{"formula": "ordered BaSe0.2S0.8", "sg": "Immm", "case": "calculated at 600 K", "xc": "r2SCAN+rVV10", "frequency below which heat is carried in 100 nm grains (50%) [cm-1]": 51, "frequency below which heat is carried in 100 nm grains (90%) [cm-1]": 101}
{"formula": "Bi3SeS3", "sg": "P21/m", "xc": "r2SCAN+rVV10", "volume [Å³ per atom]": 28.1}
{"formula": "NbSb3O8", "sg": "Pc", "case": "calculated at 300 K", "xc": "r²SCAN", "cubic forces at classical thermal displacements percent of harmonic": 14, "four phonon percent of heat carrying phonons scattering": 13, "tunnelling percent of conductivity": 19}
{"formula": "K-Li-In-Bi compound K2LiInBi2", "sg": "Ibam", "xc": "r2SCAN+rVV10", "mean phonon frequency (K) [cm-1]": 102, "mean phonon frequency (Li) [cm-1]": 251, "mean phonon frequency (In) [cm-1]": 104, "mean phonon frequency (Bi) [cm-1]": 66}
{"formula": "pyrochlore Ru2Ca2O7", "xc": "r²SCAN", "mean on site force constant (Ca) [N/m]": 114, "mean on site force constant (Ru) [N/m]": 464, "mean on site force constant (O) [N/m]": 190}
{"formula": "AlZnSbTe", "sg": "R3m", "xc": "r2SCAN+rVV10 and r2SCAN", "electron Frohlich coupling": 0.172, "electron polaron binding [meV]": 5.1, "electron polaron mass [m_e]": 0.15, "hole Frohlich coupling": 0.280, "hole polaron binding [meV]": 8.3, "hole polaron mass [m_e]": 0.37}
{"formula": "Ca-Ga compound Ca3Ga5", "sg": "Cmcm", "xc": "r2SCAN + SOC", "remark": "The undoped crystal's own electrons and holes change the coefficient by 10 μV/K or more up to 10²¹ per cm³ at 300 K, up to 10²¹ at 600 K and up to 10²¹ at 900 K, and the second set's often at heavier doping and lower temperature too. Those values hang on the overlap, and on giving electrons and holes the same relaxation time. r2SCAN can close a real gap. HSE06 gives these bands no gap", "undoped conductivity over relaxation time (300 K) [×10¹⁸ per Ω m s]": 170, "undoped conductivity over relaxation time (600 K) [×10¹⁸ per Ω m s]": 170, "undoped conductivity over relaxation time (900 K) [×10¹⁸ per Ω m s]": 170}
{"formula": "HgAg2SiS4", "sg": "Pmn21", "case": "electrons in the conduction band", "xc": "HSE06 + SOC", "Seebeck coefficient at 300 K (doping 1e+18 per cm³) [μV/K]": -302, "Seebeck coefficient at 300 K (doping 1e+19 per cm³) [μV/K]": -128, "Seebeck coefficient at 300 K (doping 1e+20 per cm³) [μV/K]": -35}
{"formula": "MgCl2·2H2O", "sg": "C2/m", "xc": "r2SCAN+rVV10", "remark": "without LO-TO splitting", "highest zone-center phonon frequency [cm⁻¹]": 3598}
{"formula": "strontium nickel oxide (Sr3Ni2O6)", "sg": "R-3c", "xc": "r2SCAN+U", "formation energy [eV per atom]": -2.21}
{"formula": "K2MgMo2O8·2H2O", "sg": "P-1", "xc": "r²SCAN", "highest polar longitudinal frequency [cm-1]": 3481}
{"formula": "CdZnGe2As4", "sg": "I-4", "case": "electrons", "xc": "r2SCAN + SOC", "remark": "The undoped crystal's own electrons and holes change the coefficient by 10 μV/K or more up to 10¹⁸ per cm³ at 600 K and up to 10¹⁸ at 900 K, and the second set's often at heavier doping and lower temperature too. Those values hang on the gap, and on giving electrons and holes the same relaxation time. r2SCAN usually makes a gap too narrow. HSE06 gives these bands a gap of 0.69 eV", "highest power factor over relaxation time (with a coefficient of at least 100 microvolt per K, 300 K) [×10¹⁰ W/(m K² s)]": 0.58, "highest power factor over relaxation time (with a coefficient of at least 100 microvolt per K, 600 K) [×10¹⁰ W/(m K² s)]": 1.8}